Simulation summary

Compound; Symmetry; Case; Functional; Remark; Result
orthorhombic PbCu4Au3O12; Cmmm; -; r²SCAN; -; formation energy -0.49 eV per atom
triclinic Hg2SbF6; P-1; -; r²SCAN+rVV10; -; bulk modulus 26 GPa
Co3Au3HgSn4; C2/m; -; r²SCAN; -; volume 18.2 Å³ per atom
monoclinic BeGaB3O7; C2/m; -; HSE06; -; "calculated least direct gap 6.44 eV; calculated band gap with spin-orbit coupling 6.32 eV; density 4.09 g/cm³; energy above competing phases 21 meV/atom"
CsYSiS4; P212121; -; PBEsol, at the ground state's structure; -; estimated depth of Ce³⁺'s 5d level below the conduction band 0.62 eV
(201) orthorhombic Ni2B surface; Cmce; NSP calculation; r²SCAN; -; work function 4.98 eV
CaAgMg2GaTe5; C2221; -; r²SCAN+rVV10; -; "density 4.43 g/cm³; energy above competing phases 103 meV/atom; cohesive energy 3.27 eV/atom"
TlMg11Se8S4; P1; -; HSEsol; -; "calculated band gap with spin-orbit coupling 1.05 eV; density 3.38 g/cm³; energy above competing phases 81 meV/atom"
Ti2Co3Ni3; Pmmm; interstitial H; r²SCAN; -; "binding energy of one added H atom 0.06 eV; volume that one added H atom takes up 0.8 Å³; change of the cell's net moment with one H atom added -0.84 μB; net moment lost on adding one H atom 0.84 μB"
tetragonal La3SnO2; I4/mmm; -; r²SCAN+rVV10; -; volume 23.5 Å³ per atom
Sr2P7I; P213; -; r²SCAN; -; bulk modulus 31 GPa
orthorhombic Na2PdPtIn; Imm2; -; r²SCAN+rVV10; -; bulk modulus 55 GPa
(201) tetragonal Ga2BAs3 surface; P42/mnm; -; r²SCAN; -; surface energy 0.60 J/m²
(010) monoclinic Na7Mg8CdOF23 surface; Pm; -; r²SCAN+rVV10; -; surface energy 0.76 J/m²
orthorhombic ordered MgW0.5Mo0.5N2; Pbcm; -; r²SCAN; -; bulk modulus 270 GPa
(01-12) trigonal La4O5Te surface; P-3m1; -; r²SCAN; -; ionization potential 3.36 eV
LaTh2Ni; Pnma; -; r²SCAN+rVV10; -; net magnetic moment 0.00 μB per atom
La3Si; Cmcm; -; r²SCAN; -; volume 31.7 Å³ per atom
monoclinic UO2(SeO3); C2/c; -; r²SCAN+D4; -; density 5.67 g/cm³
(100) orthorhombic CuBe2GaTe4 surface; Pmn21; -; r²SCAN+rVV10; -; surface energy 0.48 J/m²
rhombohedral K3SrY2Sc6Ni6Bi7Se3; R3m; -; r²SCAN+rVV10; -; "density 6.15 g/cm³; cohesive energy 4.33 eV/atom; states at Fermi level 0.146 per eV per atom"
(101) orthorhombic Ta5GaSi3 surface; Pnma; -; r²SCAN; -; work function 4.29 eV
hexagonal Tm2Fe2Br; P63/mmc; face: (0 0 1); r²SCAN, with faces that a learned potential relaxed and DFT didn't; -; formation energy of a 5 nm particle, from slabs that a learned potential relaxed and DFT didn't -0.411 eV per atom
monoclinic Lu14Si14O47; Cm; -; r²SCAN; -; calculated band gap 2.82 eV
triclinic K5Pb3CuI12; P1; -; HSEsol; -; "calculated least direct gap 3.29 eV; density 4.12 g/cm³; energy above competing phases 33 meV/atom"
(201) monoclinic Bi3Se2S2 surface; C2/m; -; r²SCAN+rVV10; perhaps lowered by a distortion; surface energy 0.27 J/m²
orthorhombic Al2HfO5; Cmcm; -; r²SCAN; -; "shear modulus 85 GPa; Young's modulus 220 GPa"
monoclinic Ni2SiP; P21/m; -; r²SCAN; -; "density 6.03 g/cm³; energy above competing phases 51 meV/atom; cohesive energy 4.76 eV/atom; states at Fermi level 0.42 per eV per atom"
(001) tetragonal AcNbO4 surface; I-4; -; r²SCAN+rVV10; -; ionization potential 6.91 eV
Cu2CdSiSe4; P-42m; -; r²SCAN+rVV10; -; bulk modulus 70 GPa
monoclinic LiZnAlS3; P21; -; r²SCAN; -; bulk modulus 58 GPa
NaBi2; P4/nmm; -; r²SCAN+rVV10; -; volume 36.8 Å³ per atom